Computed values

## ZrTiGe2O8 [Cm, no. 8], neutral Vac_O (site 8 of 8), 36-atom cell
DD-r²SCANH results
calculated largest energy gap near the Fermi level: 3.700 eV
calculated E_LUMO − E_HOMO: 1.715 eV

## Sc2Ag2C [R-3m], (10-11) surface, 11.2 Å film
LDA results
electronic DOS in a window of about ±0.2 eV centered on the Fermi energy: 0.615 states/eV per atom

## NaAlSnPbO6 [R3, no. 146]
HSE results
calculated energy gap: 2.37 eV

## Sr4Mg3Zn2 [C2/m, no. 12]
r²SCAN results
shortest interatomic distance: 2.875 angstrom

## La2Ni4AlP3 [P-4m2, no. 115], neutral Al_P (4-fold site), 30-atom cell, from the pure elements
r²SCAN results
formation energy E_f: 0.61 eV

## TaMoW2B2 [Cmmm, no. 65]
r²SCAN results
electronic DOS in a window of about ±0.4 eV centered on the Fermi energy: 0.400 states/eV per atom
ΔE_mix vs. P4/mbm TaWB and P4/mbm MoWB: -9.832 meV per atom

## PtSSe [P3m1, no. 156], neutral S_Se (site 2 of 4), 36-atom cell
r²SCAN+D3(BJ) results
electronic DOS in a window of about ±0.4 eV centered on the Fermi energy: 0.117 states/eV per atom

## NbW4S10 [Cm, no. 8]
r²SCAN-L results
electronic DOS in a window of about ±0.4 eV centered on the Fermi energy: 0.242 states/eV per atom

## Ga6AlP3As4 [Imm2, no. 44], neutral Vac_Ga (site 6 of 6), 28-atom cell, from the pure elements
r²SCAN results
formation energy E_f: 4.27 eV

## Ga4BP4Sb, (11-20) slab, about 8 Å thick (on the ordered crystal's own axes), with As for the outermost P
MS-PBEl results
E_vac − E_CBM: 4.13 eV

## Y3GaSi3(010) surface [Imm2, no. 44], 10.4 Å film
HSE results
electronic DOS in a window of about ±0.2 eV centered on the Fermi energy: 0.446 states/eV per atom

## MnFe2(001) surface [Fmmm, no. 69], 17.9 Å film
r²SCAN results
magnetic moment: 1.86 μB/atom

## HfPt3Se5Te3 [P3m1], neutral Te vacancy (site 2 of 3), 36-atom cell
r²SCAN+D3(BJ) results
electronic DOS in a window of about ±0.4 eV centered on the Fermi energy: 0.361 states/eV per atom

## Pu2Pt2In(100) surface [P4/mbm, no. 127], 3.8 Å film
GGA-PBEsol results
remark: not the ground state
vacuum work function: 2.85 eV

## SrGa2S4 [I422]
HSE06+BSE results
589 nm refractive index with excitonic contributions included: 2.480

## Ni2Ru2Co4Si3Ge [Pm, no. 6]
LDA results
remark: doubtful: it includes the strain energy of another functional's geometry
formation enthalpy: -0.43 eV atom⁻¹

## Hf3Zr2TiAg6 [Cmm2, no. 35]
PET-OMat-S (machine-learned potential) results
formation enthalpy: -0.11 eV atom⁻¹

## Rh2In9(001) surface [P21/c, no. 14], 4.8 Å film
GGA-PBEsol results
surface energy σ: 0.95 J/m2

## TaVMo, (100) slab, about 8 Å thick (on the ordered crystal's own axes), with Nb for the outermost V
vdW-DF-cx results
vacuum work function: 4.16 eV

## cubic spinel MgV2O4, Re_Mg, 1 in 4
GGA-PBEsol results
remark: not the ground state
electronic DOS in a window of about ±0.4 eV centered on the Fermi energy: 0.706 states/eV per atom
spin polarization around the Fermi energy: 58.62 %
net magnetic moment of the simulation cell (spin only): 16.89 μ_B
largest local spin magnetic moment μ_spin: 1.839 μ_B

## LaAu2In(11-20) surface [P63/mmc, no. 194], 12.0 Å film
AM05 results
remark: doubtful: it includes the strain energy of another functional's geometry
surface energy σ: 1.07 J/m2

## Zr4C2NO [R-3m, no. 166], neutral Vac_N, 32-atom cell, from the pure elements
OFR2 results
remark: doubtful: it includes the strain energy of another functional's geometry
formation energy E_f: 3.34 eV

## CuBiO3(001) surface [P21/c, no. 14], 4.2 Å film
HSE results
calculated energy gap: 1.93 eV

## MgFe3C [R-3m, no. 166], P_C, 1 in 7
r²SCAN results
electronic DOS in a window of about ±0.4 eV centered on the Fermi energy: 0.652 states/eV per atom
spin polarization around the Fermi energy: -51.54 %
net magnetic moment of the simulation cell (spin only): 50.91 μ_B
largest local spin magnetic moment μ_spin: 2.533 μ_B